Calculated properties

K3Sr2OsO6 [C2/m] was studied in hybrid DFT (HSE06), where its computed band gap equals 3.0 eV.
C12H12N4O2S [P-1] was studied in hybrid DFT (HSE06), where its computed least direct gap equals 3.00 eV and its computed band gap with spin-orbit coupling equals 2.98 eV.
Within DFT (r2SCAN), Cu4Au3Al2 [P-1] is found to have an interband ε2 (3 eV) of 10 and an interband ε2 (5 eV) of 5.6.
Within hybrid DFT (HSE06), CaAgPaS4 [Imma] is found to have a computed least direct gap of 2.78 eV, a computed band gap with spin-orbit coupling of 2.60 eV and a computed least direct gap with spin-orbit coupling of 2.65 eV.
SrFePuN3 [P21/m] was studied in DFT (r2SCAN), where its sizes of spin moments (with spin-orbit coupling, Fe) equals 2.82 μB and its sizes of spin moments (with spin-orbit coupling, Pu) equals 3.27 μB.
Within r2SCAN+rVV10, MgSe (magnesium selenide) [I4/m] is found to have an electrons per atom (filled shells, Se 4p) of 5.4 and a band centre from the valence band top (filled shells, Se 4p) of -1.31 eV.
Na2PdPb [C2/m] was studied in DFT (r2SCAN), where its mean Bader basin volume (Na) equals 11.7 Å³, its mean Bader basin volume (Pd) equals 31.1 Å³ and its mean Bader basin volume (Pb) equals 47.6 Å³.
Within DFT (r2SCAN), Bi4V2O11 [P1] is found to have an electrons per atom (filled shells, Bi 6s) of 1.7, a band centre from the valence band top (filled shells, Bi 6s) of -7.86 eV, an electrons per atom (filled shells, Bi 6p) of 1.3, a band centre from the valence band top (filled shells, Bi 6p) of -3.34 eV, an electrons per atom (filled shells, V 3d) of 3.0 and a band centre from the valence band top (filled shells, V 3d) of -3.36 eV.
Tl2GaTiCl6 [P-1] was studied in r2SCAN+U+rVV10 shifted to the HSE06 gap, where its refractive index at 589 nm (at 22° from b) equals 2.12, its refractive index at 589 nm (at 52° from a) equals 2.16 and its refractive index at 589 nm (at 56° from c) equals 2.17.
Within DFT (r2SCAN), TlBS3 [Cc] is found to have an energy above hull of 7 meV/atom, a cohesive energy of 3.88 eV/atom, a density of 4.68 g/cm³ and a formation energy with spin-orbit coupling of -0.422 eV/atom.
Within DFT (r2SCAN), Ba3Co4Si16 [I4/mmm] is found to have a nearest neighbours (Co–Si) of 2.29 Å, a nearest neighbours (Si–Si) of 2.44 Å and a nearest neighbours (Ba–Si) of 3.26 Å.
orthorhombic bismuth fluoride was studied in DFT (r2SCAN), where its mean Bader basin volume (Bi) equals 15.7 Å³ and its mean Bader basin volume (F) equals 12.4 Å³.
Within DFT (r2SCAN), CeSi (cerium monosilicide) [Pnma] is found to have a resistivity times mean free path along worst axis of 27.0 ×10⁻¹⁶ Ω m² and a spin polarisation of current of -39 %.
AlGeBr5 [Cc] was studied in r2SCAN+rVV10, where its electron density of states mass equals 2.3 m_e, its effective density of conduction states at 300 K equals 8.9e+19 per cm³, its distance to the next conduction band equals 0.24 eV, its hole mass equals 1.0 m_e, its hole density of states mass equals 1.5 m_e and its effective density of valence states at 300 K equals 4.6e+19 per cm³.
CaPb4Se5 [I4/mmm] was studied in r2SCAN+rVV10 shifted to the HSE06 gap, where its refractive index at long wavelengths equals 3.69, its electronic permittivity equals 13.6, its refractive index at 589 nm equals 4.79, its birefringence at long wavelengths equals 0.266, its birefringence at 589 nm equals 0.453 and its onset of direct absorption at 1 per μm equals 1.16 eV.
SrCuNb2O6F [I-4m2] was studied in r2SCAN shifted to the HSE06 gap, where its refractive index at 589 nm (across c) equals 2.17 and its refractive index at 589 nm (along c) equals 2.35.
IrPSe [Pca21] was studied in DFT (r2SCAN), where its electron mass (along c) equals 0.54 m_e, its electron mass (along a) equals 0.63 m_e and its electron mass (along b) equals 0.84 m_e.
Within r2SCAN+rVV10, C8H20AlNO [P-1] is found to have a mean Bader basin volume (N) of 10.7 Å³, a mean Bader basin volume (H) of 7.0 Å³, a mean Bader basin volume (Al) of 4.7 Å³, a mean Bader basin volume (C) of 10.3 Å³ and a mean Bader basin volume (O) of 12.9 Å³.
Within DFT (r2SCAN), pectolite (NaCa2Si3O8(OH)) is found to have a mean Bader basin volume (Na) of 8.2 Å³, a mean Bader basin volume (Ca) of 11.9 Å³, a mean Bader basin volume (H) of 1.2 Å³, a mean Bader basin volume (Si) of 2.8 Å³ and a mean Bader basin volume (O) of 16.6 Å³.
Pb3MnCl8 [C222] was studied in r2SCAN+U+rVV10, where its effective density of valence states at 300 K equals 1.4e+19 per cm³, its distance to the next valence band of its spin equals 0.36 eV and its distance to the valence top of the other spin equals 0.09 eV.
low-temperature covellite (cupric sulfide) was studied in DFT (r2SCAN), where its states at the Fermi level equals 0.28 per eV per atom.
Sr2SnGeN [P21/m] was studied in r2SCAN+rVV10, where its nearest neighbours (Ge–N) equals 1.87 Å, its nearest neighbours (Sr–N) equals 2.49 Å and its nearest neighbours (Sn–Ge) equals 2.65 Å.
Within DFT (r2SCAN), tetragonal TiRh is found to have a reflectance (450 nm) of 50 %, a reflectance (550 nm) of 47 %, a reflectance (633 nm) of 54 % and a reflectance (650 nm) of 55 %.
Cs2MgCd2Te4 [C2/m] was studied in r2SCAN + SOC, where its valence spin splitting equals 0.00 meV, its valence spin splitting coefficient α equals 0.00 eV Å, its conduction spin splitting equals 0.00 meV and its conduction spin splitting coefficient α equals 0.00 eV Å.
Ca3Pt8Ge [R3m] was studied in DFT (r2SCAN), where its states at Fermi level with spin-orbit coupling equals 0.56 per eV per atom.
Within r2SCAN+rVV10 shifted to the HSE06 gap, ordered Sn0.5Ge0.5S [Pmn21] is found to have a refractive index at long wavelengths of 3.40, an electronic permittivity of 11.6, a refractive index at 589 nm of 4.27, a birefringence at long wavelengths of 0.156, a birefringence at 589 nm of 0.590 and an onset of direct absorption at 1 per μm of 1.83 eV.
Within DFT (r2SCAN), SrMgPt2Al2 [P-3m1] is found to have an interband ε2 (0.5 eV) of 26, an interband ε2 (0.75 eV) of 34, an interband ε2 (1 eV) of 18, an interband ε2 (1.25 eV) of 9.6, an interband ε2 (1.5 eV) of 9.4 and an interband ε2 (2 eV) of 14.
In6Ga3Sn [R32] was studied in DFT (r2SCAN), where its resistivity times mean free path along worst axis equals 15.4 ×10⁻¹⁶ Ω m².
ordered Ba0.5Ca0.5PtAs [P-3m1] was studied in DFT (r2SCAN), where its field gradient Vzz (Ba) equals -9.06 ×10²¹ V/m², its field gradient's asymmetry (Ba) equals 0.00, its quadrupole coupling size (Ba) equals 51.7 MHz, its highest NQR line (Ba) equals 25.8 MHz, its field gradient Vzz (Ca) equals -0.59 ×10²¹ V/m² and its field gradient's asymmetry (Ca) equals 0.00.
Y2Pt2Bi [P4/mbm] was studied in DFT (r2SCAN), where its width of hyperbolic range equals 0.00 eV and its mean interband ε2 from 800 to 2500 nm equals 29.
Within DFT (r2SCAN), TiVW6 [P4/mmm] is found to have an absorption of a small sphere in water (400 to 700 nm) of 12 μm²/μm³ and an absorption of a small sphere in water (700 to 1350 nm) of 4.5 μm²/μm³.
Within DFT (r2SCAN), Cs2RbAlH6 [Fm-3m] is found to have an electron density of states mass of 0.40 m_e, an effective density of conduction states at 300 K of 6.4e+18 per cm³, a distance to the next conduction band of 1.16 eV, a hole mass of 2.7 m_e, a hole density of states mass of 14 m_e and an effective density of valence states at 300 K of 1.3e+21 per cm³.